Simulation summary

triclinic barium hexafluoroantimonate (BaSb₂F₁₂) (space group #2) | r2SCAN and r2SCAN+rVV10 | static dielectric constant 5.8